HSE06 ΔSCF on r2SCAN+rVV10 geometries gives a C atom (in C6H14NSi; bonded to 2 H and 2 C; one of 2 alike) of the adsorbed product of the step O-H* + SiMe3(NC4H8) → O-SiMe2(NC4H8)* + CH4 on α-cristobalite SiO2(101) with 4.9 single silanols per nm² (coverage 0.61 per nm²) (remark: its lab check passed, but had no case like this; the product may have lower forms) an E_B(C 1s) (adsorbate-free surface E_vac = 0, calibrated to one experimental line) of 290.45 eV.
PBEsol gives Ir_3 cluster on the clean α-MoO₃(010) surface (minimum-energy configuration found, non-reacted with the surface) (remark: the same calculation in r2SCAN+rVV10 missed its lab check; an atom lies within the surface) an adatom detachment energy (one atom, final state an isolated adatom) of 0.67 eV.
rev-vdW-DF2 gives Mo(CH2CHCH2)Cp(CO)2 adsorbed on Mo(110) a ΔZPVE on adsorption of -0.19 eV, an adsorbate net charge from Bader charge analysis of -2.70 e, a Δφ on adsorption at 1.75 nm² per adsorbate of -0.80 eV and a maximum harmonic vibrational wavenumber of the adsorbate of 3161 cm⁻¹.
r2SCAN+rVV10 gives a vacuum-separated Hf₀.₅Zr₀.₅O₂ (101) slab containing 8 cation planes and constructed from the tetragonal structure (space group P42/nmc) (indices based on a 3.6 × 3.6 × 5.2 Å unit cell, layered Hf/Zr ordering, bare surfaces) (remark: not checked against measurements; the k-mesh can miss a band edge) a mean ionization potential (IP) of the top and bottom surfaces of 7.14 eV, an E_vac − E_CBM averaged over both faces of 2.78 eV and a computed band-gap energy (counting any surface states) of 4.4 eV.
RPBE//rev-vdW-DF2 predicts that Al(N(CH3)2)2(CH3O) adsorbed on Al-terminated Al3Ta(110) (remark: the same calculation in rev-vdW-DF2 missed its lab check on binding energies) has an adsorption Gibbs free energy ΔG_ads(T, p) at T = 200 °C and p = 10 Pa, harmonic approximation of 0.02 eV, an adsorption Gibbs free energy ΔG_ads(T, p) at T = 300 °C and p = 10 Pa, harmonic approximation of 0.37 eV and an adsorption Gibbs free energy ΔG_ads(T, p) at T = 400 °C and p = 10 Pa, harmonic approximation of 0.72 eV.
ωB97M-V//ωB97X-D3(BJ) predicts that the SiH₃⁺ + Se(SiH₃) + 2e⁻ fragmentation channel of gas-phase Se(SiH₃)₂ under electron impact (remark: not checked against measurements) has a thermochemical reaction threshold ΔE(0 K) of 11.23 eV.
PBE0-D3(BJ)//ωB97X-D3(BJ) predicts that dissociative electron ionisation of an isolated AlCl₃ molecule giving neutral AlCl₂, Cl⁺ and 2 outgoing electrons (remark: not checked against measurements) has a thermochemical reaction threshold ΔE(0 K) of 17.78 eV.
r2SCAN+rVV10 predicts that Ge-doped wurtzite GaN with Ge on 6.25% of cation sites and charge-compensating vacancies on 2.08% of cation sites (fully relaxed, single Ga₄₄Ge₃N₄₈ SQS) (remark: not checked against measurements) has a k_t² of 1.8 %.
rev-vdW-DF2 gives BH adsorbed on Ru(101̄5) (in-plane cell area 1.35 nm²) a surface work function at 11.8 adsorbates/nm² of 5.47 eV, an average QTAIM (Bader) charge per adsorbate at 11.8 nm⁻² of -0.04 e, a surface work function at 14.8 adsorbates/nm² of 5.51 eV, an average QTAIM (Bader) charge per adsorbate at 14.8 nm⁻² of -0.01 e, a surface work function at 17.7 adsorbates/nm² of 5.28 eV and an average QTAIM (Bader) charge per adsorbate at 17.7 nm⁻² of 0.00 e.
r2SCAN+rVV10 gives a C atom (bonded to O and Co, and to Cu of the surface; one of 2 alike) of intact adsorbed CoCp(CO)2 on clean Cu(111) surface (surface coverage 1.14 nm⁻²) a length of the C–O bond of 1.17 Å, a length of the C–Co bond of 1.81 Å, an interatomic distance of the C-Cu bond (adsorbate to substrate) of 2.03 Å and a perpendicular height above the outermost heavy atom of the adsorbate-free substrate of 2.1 Å.
harmonic transition-state theory on rev-vdW-DF2 gives H loss from adsorbed SiH₃Cl to give SiH₂Cl* and H* on the Ni/Si termination of NiSi(111) in the presence of preadsorbed Si (2.6 atoms nm⁻²) (in-plane cell area 1.16 nm²) (remark: this method missed its lab check on clean surfaces' barriers) a log10(k_1/s⁻¹), forward step, T = 200 °C of 8.7, a log10(k_1/s⁻¹), forward step, T = 300 °C of 9.2, a log10(k_1/s⁻¹), forward step, T = 400 °C of 9.5, a log₁₀(k_−1/s⁻¹), reverse step, per site with θ = 1 for each reacting adsorbate, T = 300 °C of 3.9 and a log10 of the reactive sticking coefficient at 300 °C of -3.1.
r2SCAN+rVV10 gives Hf-doped wurtzite Al₀.₆₇Sc₀.₃₃N with Hf on 6.25% of cation sites and charge-compensating vacancies on 2.08% of cation sites (fully relaxed, single Al₂₈Sc₁₆Hf₃N₄₈ SQS) a mean Z* of N normal to the c axis of -2.79 e and a mean Z*_33 of N (3 ∥ c) of -3.00 e.